Computed values

formula & space group & case & functional & remark & result \\
\hline
ZnInGaO4 & R3m & interstitial Mg & a hydrogen-like model (on r²SCAN's band mass) & a hydrogen-like estimate & DD-RSH-CAM depth of the defect's deepest level from the nearer band edge 0.11 eV \\
wurtzite ZnO & P63mc & interstitial Ag & the study of a defect in DD-RSH-CAM (with r²SCAN's lattice and size correction) & - & DD-RSH-CAM depth of the defect's deepest level from the nearer band edge 0.75 eV \\
Ba5 O1 S4 & I4 & S vacancy & the study of a defect in DD-RSH-CAM (in r²SCAN+rVV10's lattice) & - & DD-RSH-CAM depth of the defect's deepest level from the nearer band edge 1.49 eV; anion vacancy donor level below the conduction band minimum (DD-RSH-CAM) 0.39 eV \\
Br3 Sc1 & P6$_3$/mmc & Br vacancy & the study of a defect in DD-RSH-CAM (in r²SCAN+rVV10's lattice) & - & DD-RSH-CAM depth of the defect's deepest level from the nearer band edge 0.90 eV; anion vacancy donor level below the conduction band minimum (DD-RSH-CAM) 0.90 eV \\
ordered Sc$_{0.25}$Ga$_{0.75}$N & Cm & Cu interstitial defect & the study of a defect in DD-RSH-CAM (in r²SCAN's lattice) & - & DD-RSH-CAM depth of the defect's deepest level from the nearer band edge 1.44 eV \\
Cl2 Hg3 O2 & P2$_1$/c & H interstitial defect & a hydrogen-like model (on r²SCAN's band mass) & a hydrogen-like estimate & DD-RSH-CAM depth of the defect's deepest level from the nearer band edge 0.02 eV; H$_i$ donor transition level below the CBM, calculated with DD-RSH-CAM 0.02 eV \\